[HSE06] cubic Cs2NaYbCl6 (Fm-3m) (remark: doubtful): hole mass (harmonic mean over directions) = 1.858 m_e
[GGA-PBEsol] monoclinic ordered Ta0.25Nb0.75N (Cm) (remark: doubtful): hole mass (harmonic mean over directions) = 0.831 m_e